We ran r2SCAN+rVV10 on BaH2Br4 [Fdd2] and found that its mean Bader charge on barium atoms is 1.59 e, its mean Bader charge on hydrogen atoms is 0.27 e and its mean Bader charge on bromine atoms is -0.53 e.

We ran DFT-r2SCAN on Al3CoMg3Ge2 [P-62m] and found that its imaginary part of the dielectric constant due to interband transitions at 3 eV is 29 and its imaginary part of the dielectric constant due to interband transitions at 5 eV is 7.1.